Compound & Method & Lattice parameter a [Å] & Unit cell dimension c [Å] & ρ [g/cm³] & Mean NN distance [Å] & Closest interatomic contact involving zinc [Å] & experimental value \\
\hline
wurtzite ZnSe & DFT-PBEsol & 3.975 & 6.532 & 5.363 & 2.438 & 2.438 & a = 4, c = 6.54 Å (hexagonal), density 5.266 g/cm³ (wurtzite) \\